Computed values

compound; case; theory; remark; electric quadrupole coupling constant C_Q of the O-17 nucleus [MHz]; EFG asymmetry parameter η
amorphous InGaZnO4 quenched at 3 K/ps; "O atom (bonded to 1 In, 1 Ga and 2 Zn; to 1 In, 1 Ga and 1 Zn without the defect; 3.69 Å from the defect) at an O vacancy holding one H (charge +1; as H on metal; the missing O was bonded to 1 In, 1 Ga and 2 Zn; nearest metals Zn at 1.7 Å, Zn at 1.8 Å, Ga at 2.1 Å, In at 3.0 Å and Zn at 3.2 Å)"; r2SCAN; "such values missed their lab check; a learned potential made the glass; includes a lasting rearrangement of the glass"; 1.94; 0.38